DFT results

crystal, symmetry, system, functional, density of states within about 0.2 eV of the Fermi energy [states/eV per atom]
Ir₂NiGe₄, -, "film with its surfaces parallel to the (001) planes, thickness ≈ 11 Å, indices referred to the ordered cell", optB88-vdW, 0.544
InBi₂Se₄, R3̄m, "two-dimensional structure, 2 monolayers", r2SCAN+D3(BJ), 0.641